Computed values

rev-vdW-DF2 predicts that MoF adsorbed on Si-terminated tetragonal MoSi2(112) precovered with 12.1 F per nm² (1.24 nm² cell) (remark: the surface itself rearranges; may include a further rebuilding of the surface) has a d_min(Mo–Si), adsorbate Mo to surface Si of 2.44 Å, a d_min(Mo_ads-Mo_surf) of 3.13 Å and a r(Mo–F) within the adsorbate of 1.86 Å.
rev-vdW-DF2 gives MoOCl₄* on Si-terminated Mo₅Si₃(110) a d_min(Mo–Si), adsorbate Mo to surface Si of 2.60 Å, a d_min(Mo_ads-Mo_surf) of 3.18 Å, a d_min(Cl–Mo), adsorbate Cl to surface Mo of 2.46 Å, a d_min(Cl–Si), adsorbate Cl to surface Si of 2.25 Å, a d_min(O–Si), adsorbate O to surface Si of 1.65 Å and a max. Mo-Cl bond length (adsorbate) of 2.65 Å.
rev-vdW-DF2 gives MoO₂Cl₂* on Si-terminated Mo₃Si(110) a d_min(Mo–Si), adsorbate Mo to surface Si of 2.37 Å, a d_min(Mo_ads-Mo_surf) of 2.69 Å, a d_min(Cl–Mo), adsorbate Cl to surface Mo of 2.76 Å, a d_min(O–Si), adsorbate O to surface Si of 1.70 Å, a d_min(O–Mo), adsorbate O to surface Mo of 2.20 Å and a r(Mo–Cl) within the adsorbate of 2.54 Å.